DFT results

Formula  Case  Functional  Remark  Electron trapping cross-section at 300 K, direct multiphonon mechanism, trap charge +2 before capture [cm²]
B1 magnesium oxide  Sn_Mg defect, spin state with total moment 0 μB for defect charge +2 and 1 μB for defect charge +1  r²SCAN + one-dimensional multiphonon theory with HSE06 coupling  one charge is never the lowest (negative U); from an extrapolated curve; near or past the s-wave limit, so it only shows fast capture; such values missed their lab check badly, and real capture can be far faster  3.2e-12